Calculated properties

| formula | symmetry | case | method | remark | result |
|---|---|---|---|---|---|
| SrRuIr2Ga4 | R-3m | Na substitutional on Sr (Na(Sr)), substitution level 1/4 | GGA-PBEsol | - | substitution energy 1.61 eV |
| ZrTi3Te8 | - | sheet | HISS | - | calculated HOMO-LUMO gap 0.041 eV |
| NbRu5NiAl5 | I-4m2 | neutral vacant Al site (Va(Al)) (site 2 of 3), 24-atom host supercell | r²SCAN+rVV10 | - | N(E) within ~0.4 eV of E_F 0.555 states/eV per atom |
| Hf4Te3SH4Br4 | R3m | - | PET-OMat-S+D3(BJ) (machine-learned potential) | - | G_Hill 26.26 GPa; VRH-averaged elastic modulus E 65.74 GPa; elastic stiffness constant C11 146.6 GPa; elastic stiffness constant C12 35.85 GPa; elastic stiffness constant C13 9.93 GPa; elastic stiffness constant C33 51.82 GPa |
| Cr2Rh3Pt4 | C2/m | (001) surface, 15.3 Å thick film | r²SCAN+rVV10 | not the ground state; doubtful | N(E) within ~0.2 eV of E_F 1.101 states/eV per atom; spin polarization around the Fermi energy 35.02 %; maximum local spin moment 3.210 μB |
| BaZrO3 | I4/mcm | Ti substitutional on Ba (Ti(Ba)), substitution level 1/6 | AM05 | - | net spin magnetization integrated over the cell 2 μB; maximum local spin moment 1.491 μB |
| ThRh4B4 | P42/nmc | Gd substitutional on Th (Gd(Th)), substitution level 1/4 | r²SCAN | - | substitution energy 0.15 eV |
| Heusler MnCo2Ge | - | Cr substitutional on Mn (Cr(Mn)), 12.5% Cr-doped | LDA | - | N(E) within ~0.4 eV of E_F 0.554 states/eV per atom; spin polarization around the Fermi energy 31.28 %; net spin magnetization integrated over the cell 38.99 μB; maximum local spin moment 2.914 μB |